DFT results

amorphous Si0.56Al0.44Ox | r2SCAN+rVV10 (remark: a learned potential made the glass) | minimum thermal conductivity κ_min at 300 K from the Cahill model 1.2 W/(m·K) | Cahill–Pohl κ_min(T → ∞) 1.4 W/(m·K) | longitudinal sound velocity 6.37 km s⁻¹ | transverse acoustic velocity 3.70 km s⁻¹
amorphous Fe0.73B0.22Mo0.05 | r2SCAN (remark: a learned potential made the glass; this method failed its lab check) | phononic thermal conductivity k_ph at 300 K 0.90 W/(m·K)